Rh(CH2CHCH2)(CH2CHCH)(ads) → Rh(CH2CHCH2)(ads) + CH2CHCH(ads) on Rh(211)
functional: optB88-vdW//rev-vdW-DF2
remark: this method puts whole depositions too far uphill
reaction energy (each species adsorbed separately): -0.10 eV

ZrNi2Si2 (zirconium nickel silicide) (I4/mmm), r2SCAN structure
functional: r²SCAN + Boltzmann transport with a constant mean free path
remark: this method missed its lab check
apparent carrier density from the size of the mean Hall coefficient at 295 K: 8.63 ×10²² cm⁻³
Hall mobility at 295 K per nm of mean free path: 0.747 cm²/(V s)

clean (10-10) surface of AlN, C atom (in CH3; bonded to 3 H, and to Al of the surface) of reacted SiMe3(NMe2) (split into C4H12NSi (on Al and N) and CH3 (on Al)), coverage 1.08 per nm²
functional: r²SCAN ΔSCF on r²SCAN+rVV10 geometries
remark: not checked against measurements; other products may be lower
core-level C 1s binding-energy shift (relative to C bonded to 3 H and Si in gaseous SiMe3(NMe2)): -1.68 eV
initial-state part of the C 1s shift (relative to C bonded to 3 H and Si in gaseous SiMe3(NMe2)): -0.23 eV
final-state (screening) part of the C 1s shift (relative to C bonded to 3 H and Si in gaseous SiMe3(NMe2)): -1.45 eV

monoclinic gallium(III) oxide, C incorporated on the Ga sublattice, tetrahedral Ga site, charge +1, C relaxed off the site, no free-carrier scattering, 1e20 defects/cm³
functional: PBEsol (partly with r²SCAN force constants) + T-matrix and Boltzmann transport
remark: the same calculation in r2SCAN missed its lab check on dopants that give free carriers; the defect's scattering is probably a little low; the longest shear waves are probably too slow
mean phonon-defect scattering rate (1 THz): 0.94 ns⁻¹

Co–Sb pair (neutral atoms, isolated), lowest electronic state found, classical scattering by the repulsive part of the potential, by centre-of-mass energy
functional: scalar-relativistic LDA
remark: not checked against measurements
momentum-transfer cross section (at 100 eV): 4.29 Å²
momentum-transfer cross section (at 300 eV): 2.76 Å²
momentum-transfer cross section (at 1000 eV): 1.49 Å²
momentum-transfer cross section (at 3000 eV): 0.792 Å²

a free-standing (10-10) film of 6 cation layers cut from wurtzite (P63mc) GaN, 2×1 cell, with 3 H2O taken up on each face per 33 Å² cell
functional: r²SCAN+rVV10
remark: not checked against measurements
surface stress along the cell's 6.37 Å edge (positive if tensile): 0.45 N/m
surface stress perpendicular to the cell's 6.37 Å edge (positive if tensile): 0.30 N/m
magnitude of the shear surface stress along the cell's 6.37 Å edge: 0.02 N/m

p(2×2) asymmetric-dimer phase of bare Si(100), band of the antisymmetric deformation of CH3 bonded to N (4 modes per cell) at the reacting site after the step SiMe3(NMe2) → SiMe3* + NMe2*, 1.2 nm² cell
functional: r²SCAN+rVV10
remark: the product may have lower forms
harmonic wavenumber of the band's lowest mode: 1448 cm-1
harmonic wavenumber of the band's highest mode: 1505 cm-1
harmonic wavenumber (as seen by a field normal to the surface): 1501 cm-1
harmonic wavenumber (as seen by a field parallel to the surface): 1471 cm-1

In-Ga-O in the amorphous phase (In:Ga at. ratio 1:5), Ga atom (neighbours O at 1.81, 1.85, 1.85 and 1.94 Å; H at 2.18 Å; nearest metal Ga at 2.73 Å; 2.18 Å from the defect) at interstitial H (charge 0; as H on metal; nearest metals Ga at 2.2 Å, Ga at 2.9 Å, In at 3.1 Å, Ga at 3.3 Å and Ga at 3.3 Å)
functional: HSE06 on r²SCAN geometries
remark: a learned potential made the glass; the structure isn't a minimum in HSE06; this method's Ga and In couplings were 30 to 70% too small in two measured radicals; the isotropic part lacks core polarization; this form is never the stable one in HSE06
isotropic ⁶⁹Ga hyperfine coupling: -123 MHz
principal ⁶⁹Ga hyperfine value (smallest in size): -107 MHz
principal ⁶⁹Ga hyperfine value (middle in size): -129 MHz
principal ⁶⁹Ga hyperfine value (largest in size): -133 MHz

loss of one H atom from adsorbed CH3C(O)NCH to the Co(0001) surface, leaving CH3C(O)NC* and H*
functional: r²SCAN+rVV10//rev-vdW-DF2
remark: the same calculation in rev-vdW-DF2 missed its lab check
activation barrier from the adsorbed reactant: 0.60 eV

Cl at the asymmetric 52.2° grain boundary (3 -4 0)/(2 -11 10) (Σ75) in fcc Ir, lowest arrangement found, 3.61 solute atoms per nm²
functional: r2SCAN meta-GGA
remark: the solute changed the boundary's structure; a lower structure may exist
shortest Cl-Ir distance: 2.28 Å
mean Bader charge of the Cl solute atoms: -0.35 e
mean Voronoi volume of the Cl solute atoms: 18.9 Å³

pseudomorphic ruthenium on gold (100), 1 monolayer
functional: r²SCAN+rVV10
work function: 4.64 eV
shortest distance from the first layer to substrate Au: 2.79 Å
Bader charge per atom of the first layer: 0.19 e
magnitude of the top layer's Hirshfeld spin moment per atom: 2.30 μB
top layer's d-band centre relative to the Fermi level: -1.16 eV

amorphous hydrogenated silicon carbonitride (a-SiCN:H) containing 21 at.% hydrogen (Si46N32C26H28 model), one CH4 molecule, at one cell's lowest site, centred 2.16 Å from the nearest atom of the undisturbed glass, closest contact H to H 1.79 Å
functional: PBE0-D3(BJ) on r²SCAN+rVV10 geometries
remark: not checked against measurements; the glass is a bond-switching model; for the intact gas, which may also react with the glass
solution energy (from the free gas, negative if bound): 0.08 eV

the first intermediate in the aqueous cleavage of the Si-Si bond of Si(OH)-Si under the dimer of a nine-atom cage cut from Si(100) and capped with H (a cluster model of silicon) by OH⁻, 3 further explicit waters, etchant at 1 mol/L, associative path; at this point: adduct
functional: B3LYP-D4/C-PCM
Si-Si distance (bond to the leaving group): 2.377 Å

missing Sn atom in free-standing puckered monolayer SnSe
functional: HSE06 hybrid DFT
remark: depends on the cell's size; one charge is never the lowest in HSE06 (negative U); an unsure charge correction; such values missed their lab check
transition level above valence band (+2/+1): -0.04 eV
transition level below conduction band (+2/+1): 1.64 eV
transition level relative to the vacuum level (+2/+1): -4.82 eV

bare Ru(0001), reaction Ru(chd)(CO)3 → Ru(chd)(CO)2* + CO* (Ru(chd)(CO)3 = tricarbonyl(1,3-cyclohexadiene)ruthenium), 1.01 nm² cell
functional: optB88-vdW//r²SCAN+rVV10
remark: not checked against measurements
reaction energy (from the separated reactants to the adsorbed products, with the surface annealed): -3.99 eV

single interstitial W atom in a-Ru72B28, relaxed from the largest voids, mean over sites
functional: PBEsol on r²SCAN geometries
remark: the same calculation in r2SCAN missed its lab check; a learned potential made the glass; single hops understate the barrier to diffusion
barrier of the easiest single hop: 1.97 eV

ScAl intermetallic (Pm-3m), bound Cl–vacancy pair, with the vacancy on the Al site,, Cl next to 1 Al and 4 Sc
functional: r2SCAN meta-GGA
remark: rough, from a coarse k-mesh
relaxation volume: 12.9 Å³

bare copper(111), reaction [C5H9O2]* + HfCl4 → Cl* + [C5H9O2]HfCl3* at a full inhibitor layer of pivalic acid (bound by tBuCOOH → C5H9O2* + ½ H2; 3.4 per nm²), 1.48 nm² cell
functional: r²SCAN+rVV10
Bader charge of the reacting Cu atom at the transition state: 0.15 e
Bader charge of the reacting O atom at the transition state: -1.29 e
Bader charge of the reacting Hf atom at the transition state: 2.49 e
Bader charge of the reacting Cl atom at the transition state: -0.63 e

amorphous indium gallium zinc oxide with an atomic ratio of In:Ga:Zn = 2:1:1, In atom (neighbours O at 2.07, 2.15, 2.18, 2.19 and 2.27 Å; nearest metal In at 3.15 Å; 2.11 Å from the defect) at an O vacancy (charge +1; the missing O was bonded to 2 In and 1 Ga; nearest metals In at 2.0 Å, In at 2.1 Å, Ga at 2.8 Å, Zn at 3.7 Å and Ga at 3.8 Å)
functional: LAK on r²SCAN geometries
remark: a learned potential made the glass; this form is never the stable one in HSE06
net s spin on the atom (in its PAW sphere): 0.017 electrons
net p spin on the atom (in its PAW sphere): 0.018 electrons
net d spin on the atom (in its PAW sphere): 0.007 electrons

4H-silicon carbide (P63mc), C-on-Si antisite defect complexed with interstitial H, 4H polytype, charge 0, Cs symmetry, local vibrational mode: the 3rd highest of 5, a bend or wag of H across its bond to C
functional: r2SCAN meta-GGA
isotope shift of the harmonic wavenumber (¹³C in place of ¹²C at the defect's C): -0.9 cm-1
isotope shift of the harmonic wavenumber (¹³C in place of ¹²C at a C 1.10 Å from the defect's H): -9.9 cm-1

a-InGaZnO4 (cooling rate 3 K/ps), Ga atom (bonded to 4 O at 1.80 to 1.91 Å), defect-free, quenched sample 1
functional: r²SCAN with semicore states
remark: such values missed their lab check; a learned potential made the glass
quadrupole coupling C_Q of ⁷¹Ga: 26.6 MHz

reaction 2 Ni(tmeda)Cl2(g) + 4/3 SiH2I2(g) → Ni2Si(s) + 2 tmeda(g) + 1/3 SiCl4(g) + 4/3 I2(g) + 8/3 HCl(g), tmeda: tetramethylethylenediamine
functional: ωB97M(2) with measured sublimation enthalpies and rev-vdW-DF2's formation energy of the solid
remark: the same calculation in ωB97M-V missed its lab check
reaction enthalpy at 298 K: 2.03 eV

gas-phase dissociative electron attachment e⁻ + SiH3(OiPr) → SiH3⁻ + OiPr
functional: B2GP-PLYP-D3(BJ)//ωB97X-D3(BJ)
remark: not checked against measurements
thermochemical threshold energy at 0 K: 3.52 eV

H interstitial in amorphous In-Ga-Zn-O (In:Ga:Zn = 1:1:2), 162-atom sample no. 5
functional: HSE06 + transition-state theory with r²SCAN prefactors
remark: a learned potential made the glass; the activation energy is too high, to judge by measurements
activation energy of the defect's diffusivity (charge +1, 100 to 400 °C): 1.29 eV
log10 of the diffusivity's Arrhenius prefactor in cm²/s (charge +1, 100 to 400 °C): -1.4